Simulation summary

We ran HSE on perovskite calcium titanium trioxide (space group Pnma) and found that its HSE06 conduction-band complexity factor is 1.6, its HSE06 electron effective mass along the lightest direction is 0.74 mₑ, its effective mass m* of electrons along the axis of largest mass from the HSE06 hybrid functional is 1.06 mₑ, its HSE06 minimum direct CB1–CB2 splitting near the CBM is 0.03 eV, its assured HSE06 conduction-band complexity factor is 1.6 and its assured HSE06 electron DOS effective mass is 1.25 mₑ.
When Ca$_{2}$ZnN$_{2}$ (space group I4/mmm) is calculated with HSE, the HSE06 conduction-band complexity factor is 8.4, the HSE06 electron effective mass along the lightest direction is 0.78 mₑ, the HSE06 minimum direct CB1–CB2 splitting near the CBM is 1.79 eV, the assured HSE06 conduction-band complexity factor is 8.4, the assured HSE06 electron DOS effective mass is 4.84 mₑ and the min[E$_{CB2}$(k) − E$_{CB1}$(k)] for k near the CBM (HSE06, up to 5 eV) is 1.79 eV.
When Sr$_{3}$Zr$_{2}$O$_{7}$ (space group Ccce) is calculated with HSE, the HSE06 conduction-band complexity factor is 1.6, the HSE06 electron effective mass along the lightest direction is 0.80 mₑ, the effective mass m* of electrons along the axis of largest mass from the HSE06 hybrid functional is 1.31 mₑ, the HSE06 minimum direct CB1–CB2 splitting near the CBM is 0.03 eV, the assured HSE06 conduction-band complexity factor is 1.6 and the assured HSE06 electron DOS effective mass is 1.25 mₑ.
When Zn$_{2}$GaAsN$_{4}$ (space group I-4) is calculated with HSE, the HSE06 conduction-band complexity factor is 1, the HSE06 electron effective mass along the lightest direction is 0.22 mₑ, the effective mass m* of electrons along the axis of largest mass from the HSE06 hybrid functional is 0.23 mₑ, the HSE06 minimum direct CB1–CB2 splitting near the CBM is 1.44 eV, the assured HSE06 conduction-band complexity factor is 1 and the assured HSE06 electron DOS effective mass is 0.22 mₑ.
When LaZn$_{2}$PN$_{4}$ (space group I-42m) is calculated with HSE, the HSE06 conduction-band complexity factor is 1, the HSE06 electron effective mass along the lightest direction is 0.32 mₑ, the effective mass m* of electrons along the axis of largest mass from the HSE06 hybrid functional is 0.39 mₑ, the HSE06 minimum direct CB1–CB2 splitting near the CBM is 1.45 eV, the assured HSE06 conduction-band complexity factor is 1 and the assured HSE06 electron DOS effective mass is 0.33 mₑ.
When InGa$_{3}$N$_{4}$ (space group Cm) is calculated with HSE, the HSE06 conduction-band complexity factor is 1, the HSE06 electron effective mass along the lightest direction is 0.17 mₑ, the effective mass m* of electrons along the axis of largest mass from the HSE06 hybrid functional is 0.18 mₑ, the HSE06 minimum direct CB1–CB2 splitting near the CBM is 2.6 eV, the assured HSE06 conduction-band complexity factor is 1 and the assured HSE06 electron DOS effective mass is 0.17 mₑ.
When YAlO3 (space group Pnma) is calculated with HSE, the HSE06 conduction-band complexity factor is 2.1, the HSE06 electron effective mass along the lightest direction is 1.16 mₑ, the effective mass m* of electrons along the axis of largest mass from the HSE06 hybrid functional is 4.12 mₑ, the HSE06 minimum direct CB1–CB2 splitting near the CBM is 0.12 eV, the assured HSE06 conduction-band complexity factor is 2.1 and the assured HSE06 electron DOS effective mass is 3.29 mₑ.
We ran HSE on Ti2SnO6 (space group P42/mnm) and found that its HSE06 conduction-band complexity factor is 1.2, its HSE06 electron effective mass along the lightest direction is 0.65 mₑ, its effective mass m* of electrons along the axis of largest mass from the HSE06 hybrid functional is 1.92 mₑ, its HSE06 minimum direct CB1–CB2 splitting near the CBM is 0.46 eV, its assured HSE06 conduction-band complexity factor is 1.2 and its assured HSE06 electron DOS effective mass is 1.29 mₑ.
When MgAl$_{2}$SiN$_{4}$ (space group Pc) is calculated with HSE, the HSE06 conduction-band complexity factor is 1, the HSE06 electron effective mass along the lightest direction is 0.32 mₑ, the effective mass m* of electrons along the axis of largest mass from the HSE06 hybrid functional is 0.39 mₑ, the HSE06 minimum direct CB1–CB2 splitting near the CBM is 1.19 eV, the assured HSE06 conduction-band complexity factor is 1 and the assured HSE06 electron DOS effective mass is 0.35 mₑ.
When LaV$_{3}$O$_{9}$ (space group P2$_{1}$/m) is calculated with HSE, the HSE06 conduction-band complexity factor is 1.9, the HSE06 electron effective mass along the lightest direction is 1.13 mₑ, the effective mass m* of electrons along the axis of largest mass from the HSE06 hybrid functional is 21.45 mₑ, the HSE06 minimum direct CB1–CB2 splitting near the CBM is 0.04 eV, the assured HSE06 conduction-band complexity factor is 1.7 and the assured HSE06 electron DOS effective mass is 3.38 mₑ.
When pyrochlore yttrium digermanate is calculated with HSE, the HSE06 conduction-band complexity factor is 1, the HSE06 electron effective mass along the lightest direction is 0.35 mₑ, the effective mass m* of electrons along the axis of largest mass from the HSE06 hybrid functional is 0.35 mₑ, the HSE06 minimum direct CB1–CB2 splitting near the CBM is 1.52 eV, the assured HSE06 conduction-band complexity factor is 1 and the assured HSE06 electron DOS effective mass is 0.34 mₑ.
We ran HSE on YAlN$_{2}$ (space group Pmc2$_{1}$) and found that its HSE06 conduction-band complexity factor is 1, its HSE06 electron effective mass along the lightest direction is 0.23 mₑ, its effective mass m* of electrons along the axis of largest mass from the HSE06 hybrid functional is 0.44 mₑ, its HSE06 minimum direct CB1–CB2 splitting near the CBM is 1.31 eV, its assured HSE06 conduction-band complexity factor is 1 and its assured HSE06 electron DOS effective mass is 0.34 mₑ.
When burnt lime is calculated with HSE, the HSE06 conduction-band complexity factor is 3.5, the HSE06 electron effective mass along the lightest direction is 0.55 mₑ, the effective mass m* of electrons along the axis of largest mass from the HSE06 hybrid functional is 0.55 mₑ, the assured HSE06 conduction-band complexity factor is 3.5, the assured HSE06 electron DOS effective mass is 1.28 mₑ and the min[E$_{CB2}$(k) − E$_{CB1}$(k)] for k near the CBM (HSE06, up to 5 eV) is 4.65 eV.
When Bi12GeO20 (space group I23) is calculated with HSE, the HSE06 conduction-band complexity factor is 2.4, the HSE06 electron effective mass along the lightest direction is 0.94 mₑ, the effective mass m* of electrons along the axis of largest mass from the HSE06 hybrid functional is 0.94 mₑ, the HSE06 minimum direct CB1–CB2 splitting near the CBM is 0.00 eV, the assured HSE06 conduction-band complexity factor is 2.4 and the assured HSE06 electron DOS effective mass is 1.68 mₑ.
When 6H-Ba$_{4}$Ta$_{2}$O$_{9}$ (space group P6$_{3}$/m) is calculated with HSE, the HSE06 conduction-band complexity factor is 3, the HSE06 electron effective mass along the lightest direction is 0.91 mₑ, the effective mass m* of electrons along the axis of largest mass from the HSE06 hybrid functional is 0.98 mₑ, the HSE06 minimum direct CB1–CB2 splitting near the CBM is 0.12 eV, the assured HSE06 conduction-band complexity factor is 0.9 and the assured HSE06 electron DOS effective mass is 0.76 mₑ.
When Mg2GeO4 (space group Pnma) is calculated with HSE, the HSE06 conduction-band complexity factor is 1, the HSE06 electron effective mass along the lightest direction is 0.37 mₑ, the effective mass m* of electrons along the axis of largest mass from the HSE06 hybrid functional is 0.43 mₑ, the HSE06 minimum direct CB1–CB2 splitting near the CBM is 1.52 eV, the assured HSE06 conduction-band complexity factor is 1 and the assured HSE06 electron DOS effective mass is 0.39 mₑ.